First-principles data

Compound	Symmetry	Method	Result
AuZn6Ga12	R-3	r²SCAN	states at Fermi level with spin-orbit coupling 0.27 per eV per atom
CaLa4Ag5	P4/mmm	r²SCAN	interband ε2 (3 eV) 7.0; interband ε2 (5 eV) 5.2
Ni6InAl	P4/mmm	r²SCAN	resistivity times mean free path along worst axis 13.6 ×10⁻¹⁶ Ω m²; spin polarisation of current 11 %
Li6CuF8	I4/mmm	r2SCAN shifted to the HSE06 gap	refractive index at long wavelengths 1.40; electronic permittivity 1.96; refractive index at 589 nm 1.41; birefringence at long wavelengths 0.019; birefringence at 589 nm 0.019; Abbe number 84
TlPdUSe3	Cmcm	r2SCAN+rVV10	field gradient Vzz (Tl) -8.50 ×10²¹ V/m²; field gradient's asymmetry (Tl) 0.85
Cs2CuPdO4	Amm2	r²SCAN	electron mass (along b) 11 m_e
Nb3O7F	Cmmm	r²SCAN	electron density of states mass 1.4 m_e; effective density of conduction states at 300 K 4.3e+19 per cm³; distance to the next conduction band 0.57 eV; hole mass 2.4 m_e; hole density of states mass 4.8 m_e; effective density of valence states at 300 K 2.6e+20 per cm³
Y2CoGe	Amm2	r²SCAN	Curie temperature 366 K; mean field temperature 537 K; Curie Weiss temperature 537 K; magnon bandwidth 563 meV